Simulation summary

HSE06 predicts that a neutral Au-on-Pd antisite in Ca4Pd2Au (R-3m) (28-atom cell, from the pure elements) (remark: doubtful: it includes the strain energy of another functional's geometry) has an energy of formation of 0.1 eV.

PBEsol gives neutral V(Te) (4-fold site) in Y2PbTe4 (P-1) (35-atom supercell, referenced to the pure elements) (remark: doubtful) an energy of formation of 3.1 eV.